r²SCAN run on RuBe2H6 (space group C2/m) finished: magnetic moment = 0.00 μB/atom
r2SCAN+rVV10 run on copper iridium telluride (CuIrTe₂) (space group Pnnm) finished: magnetic moment = 0.00 μB/atom
r2SCAN+rVV10 run on Ca₄MgTeSe₄ (space group I4/m) finished: magnetic moment = 0.00 μB/atom
r²SCAN run on Ba₃SiO₄ (space group I4/mcm) finished: magnetic moment = 0.00 μB/atom
r²SCAN run on LuAgSe2 (space group Pnma) finished: magnetic moment = 0.00 μB/atom
r²SCAN run on barium chromium sulfide (Ba₂CrS₄) (space group Pnma) (remark: the magnetic order is undecided) finished: magnetic moment = 0.29 μB/atom
r2SCAN+U run on bismuth magnesium scandium oxide (BiMg₁₆ScO₁₉) (space group P2₁/m) finished: magnetic moment = 0.00 μB/atom
r²SCAN run on Rb₅Mn₂O₈(O₂)₂ (space group C2/m) (remark: the magnetic order is undecided) finished: magnetic moment = 0.27 μB/atom
r²SCAN run on silver fluoride (Ag₅F) (space group P3̄m1) finished: magnetic moment = 0.00 μB/atom
HSEsol run on Ag16BiAl7B8Se32 (space group P-4) finished: magnetic moment = 0.00 μB/atom
r²SCAN run on Li₁₇Al₁₇As₄Se₈S₂₀ (space group P4̄2m) finished: magnetic moment = 0.00 μB/atom
r2SCAN+rVV10 run on copper platinum aluminum telluride (Cu₃PtAl₄Te₈) (space group P4̄) finished: magnetic moment = 0.00 μB/atom
r²SCAN run on WSeS (tungsten sulfoselenide) (space group R3m) finished: magnetic moment = 0.00 μB/atom
r²SCAN run on strontium gallium nitride (Sr₃GaN₃) (space group P6₃/m) finished: magnetic moment = 0.00 μB/atom
r2SCAN+rVV10 run on IrZnAl2 (space group P4/mmm) finished: magnetic moment = 0.00 μB/atom
r²SCAN run on CuMoSBr (space group P6₃/m) finished: magnetic moment = 0.00 μB/atom
r²SCAN run on tungsten iron germanide (W₂FeGe₆) (space group Immm) finished: magnetic moment = 0.00 μB/atom
r²SCAN run on BiSbO₄ (bismuth antimonate) (space group Pnna) finished: magnetic moment = 0.00 μB/atom
r²SCAN run on iron scandium telluride (FeScTe) (space group F4̄3m) finished: magnetic moment = 0.33 μB/atom
r²SCAN run on Mg3NiTi4O12 (space group R-3) (remark: the magnetic order is undecided) finished: magnetic moment = 0.10 μB/atom
r²SCAN run on holmium palladium germanide (HoPd₂Ge) (space group Pnma) (remark: 4f moments left out) finished: magnetic moment = 0.00 μB/atom
HSE run on SrLaMgTaO6 (space group P21) finished: magnetic moment = 0.00 μB/atom
r2SCAN+U run on lanthanum magnesium oxide (La₂Mg₃₆O₃₉) (space group P4̄m2) finished: magnetic moment = 0.00 μB/atom
r²SCAN run on W-Co-Ru compound W₂Co₃Ru₃ (space group Pm) finished: magnetic moment = 0.00 μB/atom